Computed values

With GGA-PBEsol, we obtain for SnCuPtSc [F-43m] an electronic DOS in a window of about ±0.4 eV centered on the Fermi energy of 0.348 states/eV per atom.

With GGA-PBEsol, we obtain for Mg_Mn (site 1 of 2) in NiMn3 [I4/mmm] (1 in 24) (remark: doubtful) a length of lattice vector a of 3.509 Å, a c-axis length of 6.964 Å, a mean dopant–neighbour distance over the 12 closest atoms of 2.550 Å and a relative variation of the volume per atom of 1.787 %.

Calculations on the (100) surface of BaSr3Pd [I4mm] (12.1 Å film) with r²SCAN+SOC (remark: doubtful: it includes the strain energy of another functional's geometry) yield a surface energy of 0.4 J m-2.

With Stillinger-Weber (force field), we obtain for ordered Cd0.4Zn0.6S0.8Se0.2 [I-4m2] (remark: without LO-TO splitting) a top zone-centre optical mode of 448 cm-1.

Calculations on an atomically thin sheet of Pt2IrS6 [C2/m] (1 layer) with rVV10 yield a cleavage energy Ecl of 0.5 J m-2.

Calculations on Ni9V2Ge [P4/mmm] with r²SCAN yield an electronic DOS in a window of about ±0.4 eV centered on the Fermi energy of 0.855 states/eV per atom, a degree of spin polarisation around EF of 40.03 % and a largest local magnetic moment (spin contribution) of 0.668 μ_B.

With HSE, we obtain for the SnRbCl2I (110) surface [P-1] (13.8 Å film) a calculated band-gap energy of 3.7 eV.

With r²SCAN, we obtain for CoNbHfSi2 [C2/m] an electronic DOS in a window of about ±0.2 eV centered on the Fermi energy of 0.533 states/eV per atom.

With TM, we obtain for the PdFeSb4 (010) surface [P21/c] (9.5 Å film) (remark: doubtful: the cells may differ in a second way, such as a distortion that only some of them made, so their differences needn't come from the stated change) an E_vac − EF of 4.4 eV.

Calculations on RhCoRu6Sc8 [Cmmm] with r²SCAN yield a mean nearest-neighbour (NN) distance of rhodium for a coordination number of 8 of 2.778 Å.

With HSE, we obtain for the GaFeZr4 (110) surface [P4/mcc] (13.7 Å film) a calculated band-gap energy of 0.0 eV.

Calculations on the AgPtY2 (110) surface [P4/mmm] (5.0 Å film) with WC yield an E_vac − EF of 2.5 eV.

Calculations on Ga2Ni2Sr [I4/mmm] with GGA-PBEsol yield an atomic volume of 18 Å³ per atom.

Calculations on neutral Va_Ir in In4AuIrSr2 [Amm2] (32-atom cell, from the pure elements) with GGA-PBEsol yield an E_form of 0.8 eV.

Calculations on a neutral Fe-on-Si antisite in Fe6BSi2 [P31m] (27-atom cell) with r²SCAN+rVV10 yield an electronic DOS in a window of about ±0.4 eV centered on the Fermi energy of 0.481 states/eV per atom, a degree of spin polarisation around EF of -48.23 %, a total spin magnetic moment of the cell of 44.03 μ_B and a largest local magnetic moment (spin contribution) of 2.909 μ_B.

With r²SCAN+D3(BJ), we obtain for LaPt4CuGa2 [R-3m] a ΔEf of -0.8 eV/atom.